According to RPBE, a single Au adatom on Cu(111) under 1.5% of biaxial compression (remark: the same calculation in r2SCAN+rVV10 missed its lab check on metal adatoms) has an Ead, free-atom reference (negative for exothermic adsorption) of -2.383 eV. At the r²SCAN+rVV10 level, an isolated H adatom on the bare ZrN(100) surface (remark: not checked against measurements; the program warned about an electronic state) shows an Ead, free-atom reference (negative for exothermic adsorption) of -2.678 eV. At the RPBE level, a single Al adatom on Al(111) with Pb in a quarter of its top layer (remark: the same calculation in r2SCAN+rVV10 missed its lab check on metal adatoms; the adatom is metastable, as it's lower once it enters or rearranges the surface; the added element's arrangement is assumed) shows an Ead, free-atom reference (negative for exothermic adsorption) of -2.525 eV. At the RPBE level, a single Ru adatom on Ta(110) with Co in a quarter of its top layer (remark: the same calculation in r2SCAN+rVV10 missed its lab check on metal adatoms; the adatom is metastable, as it's lower once it enters or rearranges the surface; it's partly embedded in the top layer; the slab's magnetism may be an artefact; the added element's arrangement is assumed) shows an Ead, free-atom reference (negative for exothermic adsorption) of -6.035 eV.